Computed values

- RuV₂, (0001)-oriented slab, approx. thickness: 13 Å, orientation: {111} (parent cubic basis), substitution: Ta for outermost V: optB86b-vdW work function 3.72 eV
- ScHfZnIn (P4mm), (110) surface, 8.9 Å film: GGA-PBEsol work function 3.81 eV
- ZrKCs₂OF₅ (No. 107), neutral vacant F site (6-fold site), periodic cell with 30 atoms: GGA-PBEsol largest atomic spin magnetic moment 0.054 μ_B
- Pd₄MgSr₂Sb₃ (No. 115), neutral vacant Pd site (site 1 of 3), 30-atom supercell, referenced to the pure elements: GGA-PBEsol formation energy E_f 1.16 eV
- TiHf₂Se₂Te₄, Te-site Br (next to 3 Hf) in a sheet, 1 of 12 replaced: v2-sregTM (remark: doubtful) density of electronic states g(E) within roughly 0.4 eV on either side of the Fermi level 0.352 states/eV per atom
- AuTa, (101)-oriented slab, approx. thickness: 12 Å, orientation: {111} (parent cubic basis), substitution: V for outermost Ta: GGA-PBEsol density of electronic states g(E) within roughly 0.2 eV on either side of the Fermi level 1.082 states/eV per atom, spin polarisation in the vicinity of the Fermi level 15.59 %, largest atomic spin magnetic moment 1.982 μ_B
- BaIrSO (P21/m): LAK calculated energy band gap 0.00 eV
- Pt₅Co(0 1 0) surface (No. 65), 5.8 Å thick film: PBEsol+DMFT largest local d moment surviving at long times in the paramagnet 1.867 μ_B, maximum instantaneous local moment of a d shell 2.041 μ_B
- V₃Sc₂O₈(1 0 0) surface (No. 12), 9.9 Å thick film: GGA-PBEsol CBM depth below vacuum 1.07 eV
- Al₅W (No. 182), Al-site Ru (site 1 of 3), 1 of 40 replaced: HSE density of electronic states g(E) within roughly 0.4 eV on either side of the Fermi level 0.245 states/eV per atom
- Ge₁₃Si₃ (No. 8): HISS calculated maximum gap around the Fermi energy 1.263 eV, calculated energy of the lowest unoccupied state relative to the highest occupied state 1.263 eV
- Al₆Ni₃Pt (No. 156): GGA-PBEsol density of electronic states g(E) within roughly 0.2 eV on either side of the Fermi level 0.238 states/eV per atom, modulus of rigidity (Hill average) 84.68 GPa, E_Hill 213.0 GPa, single-crystal elastic constant C11 245.9 GPa, single-crystal elastic constant C12 96.15 GPa, single-crystal elastic constant C13 84.37 GPa